Simulation summary

HSE06+D3(BJ) run on ScAlSb2S6 [R3m] finished: calculated band gap E_g = 1.30 eV